- TaLiO2 in P6_3/mmc, compare: mixture: BEEF-vdW BEEF-vdW formation energy -2.363 eV atom⁻¹, BEEF-vdW ensemble standard deviation of the formation energy 0.240 eV atom⁻¹, ensemble spread of the energy of decomposition into competing phases 49 meV per atom, fraction of the ensemble in which it is lower in energy than the mixture of competing phases 35 %
- Al2MgGeO6 in R3, compare: mixture: BEEF-vdW BEEF-vdW formation energy -2.535 eV atom⁻¹, BEEF-vdW ensemble standard deviation of the formation energy 0.308 eV atom⁻¹, ensemble spread of the energy of decomposition into competing phases 14 meV per atom, fraction of the ensemble in which it is lower in energy than the mixture of competing phases 0.00 %